Q: What does r2SCAN give for Cu₃Rh₄ [#139]?
A: The states at the Fermi level per eV per atom of its element (Rh 4d) is 1.56 and the states at the Fermi level per eV per atom of its element (Cu 3d) is 0.27.

Task: estimate the r2SCAN result for Al₁₃Ru₄ [#12].
Answer: states at the Fermi level per eV per atom of its element (Ru 4d) 0.41 and states at the Fermi level per eV per atom of its element (Al 3p) 0.17